Computed values

Calculations on TiNb2Ru3 in P-3m1, trigonal with PET-OMAD-S (machine-learned potential) (remark: without LO-TO splitting) yield a maximum zone-center phonon frequency (no LO-TO splitting) of 231 cm-1.
Calculations on RbCuMnTe2 in Imm2 with r2SCAN yield a largest local spin magnetic moment μ_spin of 4.188 Bohr magnetons.
With r2SCAN, we obtain for Cu4AuSn in C2, monoclinic a mass per unit volume of 11.07 g/cm3, an average nearest-neighbor distance of 2.629 Å, a lattice parameter along the a axis of 8.069 Å, a lattice constant b of 4.744 Å, a length of lattice vector c of 5.255 Å and a β (conventional cell) of 121.8 deg.
With HSE06, we obtain for the Hf5PtZn4 (101) surface in P4/mmm, tetragonal (slab thickness = 6.5 Å) a calculated Eg of 0.00 eV.
With rev-vdW-DF2, we obtain for substitutional tantalum on the niobium site (TaNb) (site 1 of 3) in Nb5WC2N4 in Imm2, orthorhombic (1 in every 10 substituted) a D(E) averaged from about 0.4 eV below to about 0.4 eV above EF of 0.321 states/eV per atom.
With r2SCAN, we obtain for the LaPdGeN (100) surface in P4/nmm, tetragonal (slab thickness = 3.9 Å) an average nearest-neighbor distance of 2.156 Å, a z_max − z_min of the slab's atomic positions of 2.585 Å and a shortest interatomic contact of 1.952 Å.
With HSE06, we obtain for the Hf4NbC5 (100) surface in I4/m, tetragonal (slab thickness = 10.8 Å) (remark: doubtful: it includes the strain energy of another functional's geometry) an E_surf of 2.56 J m-2.
Calculations on the Pd5Se4 (010) surface in P2_1/c, monoclinic (slab thickness = 4.6 Å) with HISS (remark: doubtful: it includes the strain energy of another functional's geometry) yield an E_surf of 0.73 J m-2.
With SevenNet-0 (machine-learned potential), we obtain for Cu2ZnHfS4 in P-42m a bulk modulus of 71 GPa.
Calculations on neutral antisite cadmium on the zinc sublattice (CdZn) (site 5 of 5) in MgCd2Zn5O8 in Pm, monoclinic (32-atom simulation cell, with respect to the elemental phases) with PET-OMat-S+D3(BJ) (machine-learned potential) yield an E_form of 0.95 eV.
With vdW-DF3-opt2, we obtain for ZrNbGa in P4/nmm, tetragonal a D(E) averaged from about 0.4 eV below to about 0.4 eV above EF of 0.829 states/eV per atom.
Calculations on SrCuMnGe2 in I-4m2, tetragonal with PET-OMat-S (machine-learned potential) yield a lowest zone-center optical phonon frequency (negative if imaginary) of 83.55 cm-1.
Calculations on substitutional arsenic on the oxygen site (AsO) in delafossite AgAlO2 in R-3m, rhombohedral (1 in every 14 substituted) with r2SCAN+rVV10 yield a total magnetization of the cell of 1 Bohr magnetons and a largest local spin magnetic moment μ_spin of 0.334 Bohr magnetons.
Calculations on RbCdSbBr2Cl4 in C2 with PBEsol yield a speed of sound (shear waves, polycrystal) of 1.156 km s⁻¹ and a Debye temperature from elastic constants of 119.8 K.
With PBEsol, we obtain for K3NaFe2O8 in P-3m1, trigonal a largest local spin magnetic moment μ_spin of 1.226 Bohr magnetons.
With HSE06, we obtain for Pd3PtAu2Zn2 in I4mm, tetragonal (remark: doubtful: it includes the strain energy of another functional's geometry) an enthalpy of formation of -0.47 eV atom⁻¹.
Calculations on the Hf3CoGe2 (100) surface in Pnma, orthorhombic (slab thickness = 15.8 Å) with r2SCAN+rVV10 yield an E_surf of 2.08 J m-2.
With HSE06, we obtain for a film with its surfaces parallel to the (110) planes of ScCuSe2 (roughly 11 angstroms thick, using the ordered phase's crystallographic axes) a calculated Eg of 1.76 eV.
With r2SCAN+SOC, we obtain for bcc Mo a calculated Eg of 0.00 eV. Measurements on it find a band gap of 0 eV (a metal, no gap).
Calculations on Cs4Pb4I3Cl9 in Pm, monoclinic with r2SCAN yield a mean nearest-neighbour distance of I of 3.228 Å and a mean nearest-neighbour distance of Cl of 2.860 Å.
With PBEsol, we obtain for a film with its surfaces parallel to the (001) planes of ZrTaSi (roughly 7 angstroms thick, using the ordered phase's crystallographic axes) a D(E) averaged from about 0.2 eV below to about 0.2 eV above EF of 0.697 states/eV per atom.
With WC, we obtain for a film with its surfaces parallel to the (110) planes of TaMn (approximately 13 Å thick) a D(E) averaged from about 0.2 eV below to about 0.2 eV above EF of 0.845 states/eV per atom.
Calculations on Cu substituting for Pd in SrPdGe3 in I4mm (1 in 5) with r2SCAN yield a D(E) averaged from about 0.4 eV below to about 0.4 eV above EF of 0.305 states/eV per atom.
Calculations on substitutional germanium on the carbon site (GeC) (site 3 of 3) in Sn3Si4C3 in P1, triclinic (1 in every 9 substituted) with AM05 yield a D(E) averaged from about 0.4 eV below to about 0.4 eV above EF of 0.166 states/eV per atom.